First-principles data

## Au3PdNi8 [P-6m2]
LAK results
computed band gap: 0.00 eV

## PdCoFe10 [P-1]
HSE06 results
total magnetic moment per atom: 2.62 μB per atom

## FeRbCl3 [Pm-3m], -0.75% uniaxial strain along [001]
PBEsol results
cell volume per atom: 22.8 Å^3/atom

## VWZr2C4 [R-3m]
PET-MAD-S 1.6 (machine-learned potential) results
cell volume per atom: 11.2 Å^3/atom

## CoUP2 [P4/nmm], +1% uniaxial strain along [001]
HSE06 results
density of states within about 0.2 eV of the Fermi energy: 0.382 states/eV per atom
spin polarization near the Fermi level: -5.70 %
highest spin moment of any atom: 1.818 μB

## Pt5Se6Te4 [P-3m1], -0.75% uniaxial strain along [1-100]
r2SCAN+D3(BJ) results
cell volume per atom: 22.2 Å^3/atom

## Sr2Te3 [P-1]
MGGAC results
electron effective mass m*: 0.25 mₑ

## Mo2NbS3Se3 [P3m1], -1% uniaxial strain along [1-100]
r2SCAN+D3(BJ) results
unit cell dimension a: 3.267 Å
c lattice constant: 18.78 Å
ρ_calc: 5.873 g/cc
mean distance to the closest neighbouring atom: 2.459 Å
shortest S–neighbor distance in the first coordination shell: 2.411 Å
maximum distance from S to its first-shell neighbors: 2.443 Å

## CrMo2NbN2 [P4mm], +3% biaxial strain in the (001) plane
r2SCAN results
remark: doubtful
cell volume per atom: 12.6 Å^3/atom

## Sn2NbS3Te2Se [Cm]
r2SCAN+D3(BJ) results
formation energy from the elements: -0.38 eV atom⁻¹

## Zn6Co5Mn [Cmmm]
PBEsol results
total magnetic moment per atom: 0.48 μB per atom

## Ga2InV3O9 [P21]
PBE+U results
formation energy from the elements: -2.20 eV atom⁻¹